First-principles data

At the harmonic transition-state theory on rev-vdW-DF2 level, the reaction SiN(C(CH3)(NCH3))(CH3)* → Me-amd* + Si* on Cu(111) (Me-amd: N,N'-dimethylacetamidinate) (remark: this method missed its lab check on barriers) shows a log10 of the forward rate constant in s⁻¹ (200 °C) of 6.4, a log10 of the forward rate constant in s⁻¹ (300 °C) of 7.4, a log10 of the forward rate constant in s⁻¹ (400 °C) of 8.2 and a log10 of the backward rate constant in s⁻¹ (300 °C, per site at unit coverages) of 11.4.